{"formula": "SiGeAs₂O", "sg": "No. 4", "xc": "r²SCAN", "avg. NN distance at the As site (3 neighbors) [Å]": 2.408}